- reaction Rh(EtCp)(cod)* → Rh(EtCp)* + cod* on Rh(111) precovered with 1.3 (EtCp) per nm², 1.57 nm² cell, cod: 1,5-cyclooctadiene: rev-vdW-DF2 (remark: this method missed its lab check on clean surfaces' barriers; DFT didn't follow the whole path; the clean surface's value is doubtful) energy of the transition state less that on the clean surface, both relative to the gas 0.26 eV
- the reaction N2H4* → NH2NH* + H* on Ru(10-15) precovered with 1.2 chd per nm², 1.69 nm² cell, chd: 1,3-cyclohexadiene: rev-vdW-DF2 (remark: this method missed its lab check on clean surfaces' barriers; the clean surface's cell may differ in width) energy of the transition state less that on the clean surface, both relative to the gas 0.41 eV
- the reaction SiH3Cl* → SiH3* + Cl* on Si-terminated C54-TiSi2(111) precovered with 15.4 F per nm², 1.36 nm² cell: optB88-vdW//rev-vdW-DF2 (remark: the same calculation in rev-vdW-DF2 missed its lab check on clean surfaces' barriers; the layer has a lower arrangement that the search missed; the barrier may be too high, as the path starts above the reactants' lowest state; the surface itself rearranges; counts from the reactant's rearranged layer; the top may be too high, as its layer is in a higher form than the reactant's; may include a further rebuilding of the surface; it binds differently on the clean surface) energy of the transition state less that on the clean surface, both relative to the gas 1.50 eV
- reaction Ir(EtCp)(cod)* → Ir(cyclo[CCH2CH2CHCHCH2CH2CH])(EtCp)* + H* on Ir(211) precovered with 7.7 CO per nm², 1.82 nm² cell, cod: 1,5-cyclooctadiene: optB88-vdW//rev-vdW-DF2 (remark: the same calculation in rev-vdW-DF2 missed its lab check on clean surfaces' barriers; the barrier may be too high, as the path starts above the reactants' lowest state; the clean surface was searched harder than the layer; it binds differently on the clean surface) energy of the transition state less that on the clean surface, both relative to the gas 3.59 eV
- the reaction (CH3)2NNH2* → CH3N(CH2)NH2* + H* on Mo(110) precovered with 2.3 acac per nm², 1.75 nm² cell, acac: acetylacetonate: rev-vdW-DF2 (remark: this method missed its lab check on clean surfaces' barriers; the layer has a lower arrangement that the search missed; the clean surface's cell may differ in width) energy of the transition state less that on the clean surface, both relative to the gas 0.56 eV